Calculated properties

SCAN gives trigonal Al4RhRu5Sc2 (P-3m1) (remark: the magnetic order is undecided) a net magnetization of 0.03 μ_B/atom.
r2SCAN meta-GGA predicts that tetragonal CuMoTi2 (P4/mmm) has a net magnetization of 0.00 μ_B/atom.
r2SCAN+rVV10 predicts that tetragonal SnPb4Au2Pt4Zr4Mg (I-4) has a net magnetization of 0.00 μ_B/atom.
r2SCAN+rVV10 predicts that trigonal ordered In0.25Ga0.5Al0.25Te (P3m1) has a net magnetization of 0.00 μ_B/atom.
r2SCANh gives triclinic Ta15AuCa8O48 (P1) a net magnetization of 0.00 μ_B/atom.
r2SCAN+rVV10 predicts that Ag16Sn7MoSe8S15Cl (P1) (remark: the magnetic order is undecided) has a net magnetization of 0.02 μ_B/atom.
r2SCAN+rVV10 predicts that K3Rh9In3Sn8 (R-3m) has a net magnetization of 0.00 μ_B/atom.
r2SCAN+rVV10 gives chalcopyrite-ordered In0.5Ga0.5As a net magnetization of 0.00 μ_B/atom.
r2SCAN meta-GGA predicts that orthorhombic Pd3RbGeSi (Ima2) has a net magnetization of 0.00 μ_B/atom.
r2SCAN+rVV10 gives monoclinic Pa3CsO2N4 (C2/m) a net magnetization of 0.00 μ_B/atom.
r2SCAN meta-GGA gives monoclinic Be4Zr2H3 (Pm) a net magnetization of 0.00 μ_B/atom.
r2SCAN meta-GGA predicts that Lu2CTe (R-3m) has a net magnetization of 0.00 μ_B/atom.
r2SCAN meta-GGA predicts that orthorhombic Ni3Si2 (Cmcm) has a net magnetization of 0.00 μ_B/atom.
r2SCAN meta-GGA gives Sc5Ni3 (P4/ncc) (remark: the magnetic order is undecided) a net magnetization of 0.05 μ_B/atom.
r2SCAN+rVV10 predicts that Sr3AlN3 (Cmce) has a net magnetization of 0.00 μ_B/atom.
r2SCAN+rVV10 gives rhombohedral ScPbTe2 (R-3m) a net magnetization of 0.00 μ_B/atom.
HSE06 hybrid DFT predicts that Zr2TiN4 (Pnma) has a net magnetization of 0.00 μ_B/atom.
r2SCAN meta-GGA gives HgPt4Te3 (Cm) a net magnetization of 0.00 μ_B/atom.
r2SCAN meta-GGA predicts that tetragonal Cr4YC4 (I4/m) has a net magnetization of 0.40 μ_B/atom.
r2SCAN meta-GGA predicts that rhombohedral ordered GaTe0.5Se0.5 (R3m) has a net magnetization of 0.00 μ_B/atom.
r2SCAN+rVV10 predicts that hexagonal BiSn (P63/mmc) has a net magnetization of 0.00 μ_B/atom.
r2SCAN meta-GGA predicts that Zn8Ge3SiO16 (P-4) has a net magnetization of 0.00 μ_B/atom.
r2SCAN meta-GGA gives monoclinic ReLaBa2O6 (C2/m) a net magnetization of 0.00 μ_B/atom.
r2SCAN meta-GGA gives monoclinic Hf5O2 (C2/c) a net magnetization of 0.00 μ_B/atom.
r2SCAN+rVV10 predicts that RbZr4Cl5 (P21/m) has a net magnetization of 0.00 μ_B/atom.
r2SCAN+rVV10 predicts that cubic In26MoP27 (F-43m) has a net magnetization of 0.00 μ_B/atom.
r2SCAN+U predicts that monoclinic Ca8Ni15SiO39H (Pm) (remark: the magnetic order is undecided) has a net magnetization of 0.01 μ_B/atom.
HSE06 hybrid DFT gives CaAlSiN3 (Cc) a net magnetization of 0.00 μ_B/atom.
OFR2 predicts that hexagonal PtRhSb2 (P-6m2) has a net magnetization of 0.00 μ_B/atom.
HSE06 hybrid DFT predicts that triclinic ThCu3Gd11SrO24 (P1) (remark: the magnetic order is undecided) has a net magnetization of 0.17 μ_B/atom.
r2SCAN meta-GGA predicts that Ta4Tc (I4/m) has a net magnetization of 0.00 μ_B/atom.
r2SCAN meta-GGA gives Sr2HfTiO6 (P21/c) a net magnetization of 0.00 μ_B/atom.